Calculated properties

We ran HSE06-D3(BJ)//r2SCAN+rVV10 on the reaction Si-H* + Al(iBu)3 → Si-Al(iBu)2* + isobutane (ligand exchange on a hydrogen-ended surface) on Si(100)-(2×1), with one H on each dimer atom (1.18 nm² cell) (remark: not checked against measurements) and found that its reactant adsorption energy (negative if bound) is -1.01 eV, its overall reaction energy ΔE (isolated reactants → isolated products) is -1.20 eV, its energy change on going from infinitely separated reactants to surface-bound products, before any desorb is -1.52 eV and its gaseous product desorption energy is 0.32 eV. When the reaction O-H* + SiI4 → O-SiI3* + HI (first ligand exchange) on hydroxylated monoclinic HfO₂(1̄11), with 2.3 terminal OH and 2.3 bridging OH per nm² (1.31 nm² cell) is calculated with HSE06-D3(BJ)//r2SCAN+rVV10 (remark: not checked against measurements; includes a rearrangement of the surface; the reference surface relaxed to a lower form; the surface rearranged as it relaxed), the reactant adsorption energy (negative if bound) is -1.88 eV. We ran RPBE//r2SCAN+rVV10 on the reaction Ta-O-H* + ZnEt2 → Ta-O-ZnEt* + C2H6 (next cycle's ligand exchange; following O-H* + TaCl5 → O-TaCl4* + HCl and then O-TaCl4* + H2O → O-TaCl3(OH)* + HCl and then O-TaCl3(OH)* + H2O → O-TaCl2(OH)2* + HCl and then O-TaCl2(OH)2* + H2O → O-TaCl(OH)3* + HCl and then O-TaCl(OH)3* + H2O → O-Ta(OH)4* + HCl; the grafted Ta is bonded to one O and one OH of the surface) on α-cristobalite SiO2(101) with 4.9 single silanols per nm² (1.63 nm² cell) (remark: not checked against measurements) and found that its reactant adsorption energy (negative if bound) is 0.54 eV, its overall reaction energy ΔE (isolated reactants → isolated products) is -1.01 eV, its energy change on going from infinitely separated reactants to surface-bound products, before any desorb is -0.77 eV and its gaseous product desorption energy is -0.25 eV. We ran rev-vdW-DF2//r2SCAN+rVV10 on the ligand transfer F* + TaCl5 → Cl* + TaFCl4, which hands Cl to a top La atom (originally bonded to 9 F) on LaF3(0001) (1.33 nm² cell) (remark: not checked against measurements; other bonds change too) and found that its adsorption energy before reaction (negative if bound) is -1.53 eV, its overall reaction energy, separated reactants to separated products is -0.38 eV, its E(adsorbed products) − E(separated reactants) is -1.99 eV and its E_des of the gaseous product is 1.61 eV.